orthorhombic Au14 In1 Pd1 in #38, neutral hydrogen interstitial defect (H_{i}), 32 atoms per supercell by r²SCAN+SOC => density of states within about 0.4 eV of the Fermi level 0.286 states/eV per atom
Heusler Rh2NiSn, substitutional platinum on the nickel site (Pt_{Ni}), 1-in-8 replacement by TASK => density of states within about 0.4 eV of the Fermi level 0.883 states/eV per atom, spin polarisation near the Fermi level -65.34 %, net spin moment of the cell 9.145 μB, largest spin moment on one atom 0.981 μB
monoclinic In3 Pt4 Rh2 Sn5 in #6 by vdW-DF2 => density of states within about 0.4 eV of the Fermi level 0.385 states/eV per atom
Sr3La3Si4 in C2, neutral Sr vacancy (12-fold site), 30-atom cell by HSE06 hybrid DFT => density of states within about 0.4 eV of the Fermi level 0.558 states/eV per atom
tetragonal Mg1 Pd9 Ti2 in #123, neutral palladium monovacancy (V_{Pd}) (site 1 of 4), 48 atoms per supercell by GGA-PBEsol => density of states within about 0.4 eV of the Fermi level 0.585 states/eV per atom
tetragonal Ag1 Au1 Hf1 in #129, substitutional nickel on the gold site (Ni_{Au}), 1-in-8 replacement by DFT-LDA => density of states within about 0.4 eV of the Fermi level 0.422 states/eV per atom
hexagonal Fe2 Mg1 in #194 by MGGAC => density of states within about 0.4 eV of the Fermi level 0.700 states/eV per atom, spin polarisation near the Fermi level -54.71 %, largest spin moment on one atom 2.764 μB
trigonal Pt5 S1 Se9 in #156, neutral selenium monovacancy (V_{Se}) (site 9 of 9), 60 atoms per supercell by HSE03 => density of states within about 0.4 eV of the Fermi level 0.167 states/eV per atom
orthorhombic Hf4 S1 Se1 in #38 by MS-B86bl => density of states within about 0.4 eV of the Fermi level 0.437 states/eV per atom
1T-tantalum disulfide, substitutional titanium on the tantalum site (Ti_{Ta}), 1-in-9 replacement by r²SCAN+D3(BJ) => density of states within about 0.4 eV of the Fermi level 0.454 states/eV per atom
CaPtPdAl2 in P4/nmm, neutral Ca vacancy, 40-atom cell by DFT-LDA => density of states within about 0.4 eV of the Fermi level 0.472 states/eV per atom
monoclinic Bi1 P6 Sb7 Se2 in #8 by r2SCAN meta-GGA (remark: doubtful: it relaxed to a cell whose proportions differ from the given one's by over 8%) => density of states within about 0.4 eV of the Fermi level 0.258 states/eV per atom, energy of mixing from Bi4P3Se and Sb4P3Se in the Pm structure -2.542 meV/atom
orthorhombic As1 Hf2 P7 Zr6 in #42, close dopant pair by optB88-vdW => density of states within about 0.4 eV of the Fermi level 0.448 states/eV per atom
WGe2 in I4/mmm by revTPSS => density of states within about 0.4 eV of the Fermi level 0.255 states/eV per atom
HfRe3S4Te4 in R3m, neutral Hf interstitial, 24-atom cell by r²SCAN+rVV10 => density of states within about 0.4 eV of the Fermi level 0.347 states/eV per atom
trigonal Ag1 Al5 in #164, substitutional nickel on the aluminum site (Ni_{Al}) (site 1 of 3), 1-in-20 replacement by r2SCAN meta-GGA (remark: doubtful) => density of states within about 0.4 eV of the Fermi level 0.307 states/eV per atom
monoclinic C1 Cu1 S2 Sb2 in #8 by r2SCAN meta-GGA => density of states within about 0.4 eV of the Fermi level 0.368 states/eV per atom
hexagonal Co11 Ir3 in #187 by GGA-PBEsol => density of states within about 0.4 eV of the Fermi level 1.162 states/eV per atom, spin polarisation near the Fermi level -21.74 %, shear modulus (Hill average) 127.9 GPa, Young's modulus (Hill average) 328.9 GPa, elastic constant C11 466.4 GPa, elastic constant C12 199.0 GPa
NbMo3Se6Te2 in P3m1, neutral Se vacancy (site 3 of 6), 36-atom cell by r2SCAN meta-GGA => density of states within about 0.4 eV of the Fermi level 0.313 states/eV per atom
tetragonal Ag2 Ti3 in #139, substitutional zinc on the silver site (Zn_{Ag}), 1-in-18 replacement by HSE06 hybrid DFT (remark: doubtful: the cells may differ in a second way, such as a distortion that only some of them made, so their differences needn't come from the stated change) => density of states within about 0.4 eV of the Fermi level 0.618 states/eV per atom
trigonal Mo2 S7 Te1 V2 in #156, neutral antisite tellurium on the sulfur sublattice (Te_{S}) (site 6 of 7), 36 atoms per supercell by rVV10 (remark: doubtful) => density of states within about 0.4 eV of the Fermi level 0.342 states/eV per atom
orthorhombic Cu1 Mn1 Se3 Sr1 in #63, neutral manganese monovacancy (V_{Mn}), 36 atoms per supercell by r2SCAN meta-GGA => density of states within about 0.4 eV of the Fermi level 0.469 states/eV per atom, spin polarisation near the Fermi level 57.35 %, net spin moment of the cell 17.36 μB, largest spin moment on one atom 4.179 μB
orthorhombic Co5 Ga1 Ni2 in #38 by GGA-PBEsol => density of states within about 0.4 eV of the Fermi level 1.047 states/eV per atom, spin polarisation near the Fermi level -53.46 %, largest spin moment on one atom 1.690 μB
hexagonal Co7 Cr1 in #187 by r2SCAN meta-GGA (remark: doubtful) => density of states within about 0.4 eV of the Fermi level 0.787 states/eV per atom, spin polarisation near the Fermi level -62.72 %, largest spin moment on one atom 2.987 μB
tetragonal Ag1 Ti2 in #139, substitutional aluminum on the titanium site (Al_{Ti}), 1-in-18 replacement by HSE06 hybrid DFT => density of states within about 0.4 eV of the Fermi level 0.417 states/eV per atom
rock-salt indium monoselenide, substitutional gadolinium on the indium site (Gd_{In}), 1-in-16 replacement by r2SCAN meta-GGA => density of states within about 0.4 eV of the Fermi level 0.398 states/eV per atom, spin polarisation near the Fermi level 0.58 %, net spin moment of the cell 7.143 μB, largest spin moment on one atom 6.777 μB
tetragonal Al4 Co1 Ir2 Ru5 Ti4 in #107, distant pair by optB88-vdW => density of states within about 0.4 eV of the Fermi level 0.299 states/eV per atom
Ba6GaSb2 in P-62m by GGA-PBEsol => density of states within about 0.4 eV of the Fermi level 0.982 states/eV per atom
monoclinic Ni6 Rh3 Ta1 V2 in #12 by GGA-PBEsol => density of states within about 0.4 eV of the Fermi level 0.921 states/eV per atom, shear modulus (Hill average) 125.2 GPa, Young's modulus (Hill average) 322.8 GPa, highest zone-centre vibration of the computed cell 273.0 cm⁻¹, energy of mixing from VRhNi2 and TaRhNi2 in the P4/mmm structure 9.672 meV/atom, Poisson's ratio (Hill average) 0.289
α-Sn in Fd-3m, Al substituting for Sn, 6.25% Al by HSE06 hybrid DFT => density of states within about 0.4 eV of the Fermi level 0.173 states/eV per atom
Sr2MgPd4Si3 in P-4m2 by r2SCAN meta-GGA => density of states within about 0.4 eV of the Fermi level 0.490 states/eV per atom
monoclinic Pt2 S2 Se4 Ta1 in #8, neutral antisite sulfur on the selenium sublattice (S_{Se}) (site 3 of 4), 27 atoms per supercell by TASK => density of states within about 0.4 eV of the Fermi level 0.292 states/eV per atom